Calculated properties

[hybrid DFT (HSE06)] Ga3Al3N5P (Cm), neutral Al on the Ga site (site 1 of 3), 36 atoms per supercell, pure elements as reference (remark: doubtful: it includes the strain energy of another functional's geometry): energy of formation = -1.42 eV
[vdW-DF3-opt1] SnGeSi4 (P-3m1), neutral Si monovacancy (site 3 of 4), 36 atoms per supercell, pure elements as reference (remark: doubtful: it includes the strain energy of another functional's geometry): energy of formation = 2.80 eV
[BEEF-vdW] ZrBi (P213), neutral interstitial Zr, 32-atom supercell, Zr-rich conditions (remark: doubtful: it includes the strain energy of another functional's geometry): energy of formation = 4.50 eV
[hybrid DFT (HSE06)] HfZrSn2S8 (C2/m), neutral Hf-on-Sn antisite, 24-atom cell, from the pure elements (remark: doubtful: it includes the strain energy of another functional's geometry): energy of formation = -4.15 eV
[DFT (r2SCAN)] Pt2Al (I4/mmm), neutral Al monovacancy, 27-atom supercell, Al-rich conditions (remark: doubtful): energy of formation = 2.70 eV
[DFT (LDA)] VCuGa2 (P4/mmm), neutral C in an interstitial position, 32 atoms per supercell, pure elements as reference (remark: doubtful: it includes the strain energy of another functional's geometry): energy of formation = 1.37 eV
[hybrid DFT (HSE06)] WPt2Ni2 (C2/m), neutral Ni monovacancy, 30 atoms per supercell, pure elements as reference (remark: doubtful: it includes the strain energy of another functional's geometry): energy of formation = 1.59 eV
[hybrid DFT (HSE06)] Ta2RuAl3 (P63/mmc), neutral Ru monovacancy, 36 atoms per supercell, pure elements as reference (remark: doubtful: it includes the strain energy of another functional's geometry): energy of formation = 2.81 eV
[r²SCAN+rVV10] ordered W0.5Mo0.5STe (Pm), neutral S on the Te site (site 4 of 4), 24 atoms per supercell, pure elements as reference: energy of formation = -1.45 eV
[DFT-PBEsol] HfAuAg (I4mm), neutral C in an interstitial position, 27 atoms per supercell, pure elements as reference: energy of formation = 2.12 eV
[MACE-MPA-0 (machine-learned potential)] MnWN2 (P63/mmc), neutral N monovacancy, 32 atoms per supercell, pure elements as reference: energy of formation = 1.33 eV
[DFT-PBEsol] Sc4Ru3Ga (R-3m), neutral Ru vacancy (8-fold site), 32-atom cell, from the pure elements: energy of formation = 1.49 eV
[DFT (r2SCAN)] TaRhP (P31m), neutral Rh-on-P antisite (9-fold site), 27-atom cell, from the pure elements: energy of formation = 1.82 eV
[r²SCAN+SOC] YRhPt2 (P4/mmm), neutral Pt monovacancy, 32 atoms per supercell, pure elements as reference (remark: doubtful: it includes the strain energy of another functional's geometry): energy of formation = 1.99 eV
[PET-OMat-S (machine-learned potential)] LaRuIn (P31m), neutral In on the Ru site (next to 6 In and 3 La), 27 atoms per supercell, pure elements as reference: energy of formation = -0.06 eV
[PET-OMat-S (machine-learned potential)] Zr4TiIn5 (P4/mmm), neutral Ti vacancy, 40-atom cell, from the pure elements: energy of formation = 0.83 eV
[hybrid DFT (HSE06)] Ti2WIn (P4/mmm), neutral W on the In site, 32 atoms per supercell, pure elements as reference (remark: doubtful: it includes the strain energy of another functional's geometry): energy of formation = 1.50 eV
[DFT (r2SCAN)] BaAuAl6 (P4/mmm), neutral Al monovacancy (9-fold site), 32 atoms per supercell, pure elements as reference: energy of formation = 1.53 eV
[PET-MAD-S 1.6 (machine-learned potential)] ordered Ca4Sb2.5P0.5 (I-4), neutral interstitial Sb, 28 atoms per supercell, pure elements as reference: energy of formation = 0.57 eV
[DFT (r2SCAN)] PdPtGe (P63mc), neutral Ge monovacancy, 36 atoms per supercell, pure elements as reference: energy of formation = 2.38 eV
[r²SCAN+rVV10] Mg3Y2Si3N8 (Pm), neutral H interstitial, 32-atom cell, from the pure elements (remark: doubtful: it includes the strain energy of another functional's geometry): energy of formation = 0.66 eV
[MACE-MPA-0 (machine-learned potential)] Mo3RuFe8 (P3m1), neutral Mo on the Fe site (site 2 of 4), 36 atoms per supercell, pure elements as reference: energy of formation = 0.45 eV
[DFT-PBEsol] In5AlAs4Sb2 (P3m1), neutral In on the As site (site 2 of 4), 36 atoms per supercell, pure elements as reference: energy of formation = 2.20 eV
[OFR2] Na2PtTe2 (Cmc21), neutral Te monovacancy (7-fold site), 30 atoms per supercell, pure elements as reference (remark: doubtful: it includes the strain energy of another functional's geometry): energy of formation = 2.60 eV
[hybrid DFT (HSE06)] ordered W0.25Mo0.75Se1.5Te0.5 (P-6m2), neutral Xe in an interstitial position, 36 atoms per supercell, pure elements as reference (remark: doubtful: it includes the strain energy of another functional's geometry): energy of formation = 3.08 eV
[SevenNet-0 (machine-learned potential)] ordered In0.75Ga0.25P (I-42m), neutral Cu in an interstitial position, 32 atoms per supercell, pure elements as reference: energy of formation = 0.87 eV
[r²SCAN+D3(BJ)] In2Ga2S3Te (P3m1), neutral In vacancy (site 1 of 2), 32-atom cell, from the pure elements: energy of formation = 3.70 eV
[hybrid DFT (HSE06)] Y4SiPTe2 (P2/m), neutral C interstitial, 32-atom cell, from the pure elements (remark: doubtful: it includes the strain energy of another functional's geometry): energy of formation = 1.99 eV
[DFT (r2SCAN)] Au3In4 (C2/m), neutral In monovacancy (10-fold site), 28-atom supercell, Au-rich conditions: energy of formation = 0.46 eV
[DFT (LDA)] MgYSn2 (I-42m), neutral Mg vacancy, 32-atom cell, from the pure elements (remark: doubtful: it includes the strain energy of another functional's geometry): energy of formation = 1.56 eV
[r²SCAN+D3(BJ)] ZnInGeN3 (P21), neutral Zn-on-Ge antisite, 36-atom cell, from the pure elements (remark: doubtful: it includes the strain energy of another functional's geometry): energy of formation = 3.71 eV
[DFT (r2SCAN)] spinel MgSc2Se4, neutral interstitial Se, 28 atoms per supercell, pure elements as reference: energy of formation = 1.39 eV